Calculated properties

| Crystal | Symmetry | Case | Method | r2SCAN+G0W0 band gap with SOC [eV] | Conduction band edge spin splitting (r2SCAN+G0W0 with SOC) [eV] | Position of the lowest empty d state relative to the CBM from r²SCAN-based G₀W₀ with spin-orbit coupling [eV] |
|---|---|---|---|---|---|---|
| orthorhombic barium cuprate | Cmcm | start: r²SCAN | spin-polarised G0W0@r²SCAN (with r²SCAN+U's spin-orbit coupling added) | 1.90 | 0.00 | 0.00 |
| orthorhombic iron antimonate | Cmmm | start: r²SCAN | spin-polarised G0W0@r²SCAN (with r²SCAN+U's spin-orbit coupling added) | 3.02 | 0.00 | 0.00 |